formula, symmetry, case, functional, result
ordered GaSe0.5S0.5, No. 186, -0.75% (0001) biaxial strain, r²SCAN, direction-averaged hole mass mh (harmonic mean) 0.374 m₀
ordered Hf0.5Ti0.5O2, No. 47, [010] axis strained uniaxially by +0.75%, rSCAN, direction-averaged hole mass mh (harmonic mean) 2.217 m₀; strain energy 0.756 meV atom⁻¹; axial stress under uniaxial loading (tensile positive) 3.156 GPa